DFT results

PBEsol predicts that CsCl-type OsSi (remark: not checked against measurements) has a square of the Drude plasma energy, (ħω_p)² of 38.5 eV².

PBEsol predicts that Ti2AlN (P63/mmc) (remark: not checked against measurements) has a ħ²ω_p² (Drude, E ∥ a) of 15.5 eV² and a (ħω_p,c)² of 11.7 eV².

RPBE predicts that AuCu3-type YIn₃ (remark: not checked against measurements) has a square of the Drude plasma energy, (ħω_p)² of 38.5 eV².

r2SCAN gives ScCu₂ (I4/mmm, #139) (remark: not checked against measurements) a ħ²ω_p² (Drude, E ∥ a) of 24.6 eV² and a (ħω_p,c)² of 17.4 eV².

RPBE predicts that Pd₅ZnP (P4/mmm, #123) (remark: not checked against measurements) has a ħ²ω_p² (Drude, E ∥ a) of 17.4 eV² and a (ħω_p,c)² of 21.8 eV².

r2SCAN with spin–orbit coupling predicts that B2 MgAu (Pm3̄m, #221) (remark: not checked against measurements) has a square of the Drude plasma energy, (ħω_p)² of 76.7 eV².

r2SCAN gives beta-ZrSi (Cmcm, #63) (remark: not checked against measurements) a ħ²ω_p² (Drude, E ∥ a) of 11.5 eV², a (ħω_p,b)² of 12.8 eV² and a (ħω_p,c)² of 16.0 eV².

RPBE gives LuPd₂Si₂ (I4/mmm, #139) (remark: not checked against measurements) a ħ²ω_p² (Drude, E ∥ a) of 20.9 eV² and a (ħω_p,c)² of 44.5 eV².

r2SCAN gives Ni2Ga3 (P-3m1) (remark: not checked against measurements) a ħ²ω_p² (Drude, E ∥ a) of 35.3 eV² and a (ħω_p,c)² of 21.2 eV².

r2SCAN with spin–orbit coupling gives MgAg₂In (Fm3̄m, #225) (remark: not checked against measurements; the lattice has imaginary phonons at 295 K in one or more functionals) a square of the Drude plasma energy, (ħω_p)² of 58.7 eV².

PBEsol predicts that YRu₂Si₂ (I4/mmm, #139) (remark: not checked against measurements) has a ħ²ω_p² (Drude, E ∥ a) of 17.8 eV² and a (ħω_p,c)² of 31.5 eV².

r2SCAN gives rock-salt NbC (remark: not checked against measurements) a square of the Drude plasma energy, (ħω_p)² of 58.7 eV².

r2SCAN with spin–orbit coupling predicts that CaCu5-type SrCu₅ (P6/mmm, #191) (remark: not checked against measurements) has a ħ²ω_p² (Drude, E ∥ a) of 23.7 eV² and a (ħω_p,c)² of 56.2 eV².

r2SCAN gives 4H-Ag (remark: not checked against measurements) a ħ²ω_p² (Drude, E ∥ a) of 83.6 eV² and a (ħω_p,c)² of 85.0 eV².

r2SCAN predicts that YCo₂B₂ (I4/mmm, #139) (remark: not checked against measurements) has a ħ²ω_p² (Drude, E ∥ a) of 15.3 eV² and a (ħω_p,c)² of 25.9 eV².

RPBE gives MgAg2Cd (Fm-3m) (remark: not checked against measurements) a square of the Drude plasma energy, (ħω_p)² of 69.5 eV².

PBEsol predicts that L12 PdCu3 (Pm-3m) (remark: not checked against measurements) has a square of the Drude plasma energy, (ħω_p)² of 49.1 eV².

RPBE gives Pd₅AgP (P4/mmm, #123) (remark: not checked against measurements) a ħ²ω_p² (Drude, E ∥ a) of 22.6 eV² and a (ħω_p,c)² of 19.1 eV².

PBEsol gives LuCd₂ (P6/mmm, #191) (remark: not checked against measurements; the lattice has imaginary phonons at 295 K in one or more functionals) a ħ²ω_p² (Drude, E ∥ a) of 27.3 eV² and a (ħω_p,c)² of 51.2 eV².

PBEsol predicts that CsCl-type MgRh (Pm3̄m, #221) (remark: not checked against measurements) has a square of the Drude plasma energy, (ħω_p)² of 49.0 eV².

PBEsol predicts that YNi₄B (P6/mmm, #191) (remark: not checked against measurements) has a ħ²ω_p² (Drude, E ∥ a) of 7.96 eV² and a (ħω_p,c)² of 24.0 eV².

r2SCAN predicts that H-phase Ti₂AlC (remark: not checked against measurements) has a ħ²ω_p² (Drude, E ∥ a) of 21.2 eV² and a (ħω_p,c)² of 4.72 eV².

r2SCAN gives Cr3Si-type Mo₃Sn (remark: not checked against measurements) a square of the Drude plasma energy, (ħω_p)² of 29.0 eV².

r2SCAN with spin–orbit coupling gives Cu₃Sn (P6₃/mmc, #194) (remark: not checked against measurements) a ħ²ω_p² (Drude, E ∥ a) of 53.0 eV² and a (ħω_p,c)² of 53.4 eV².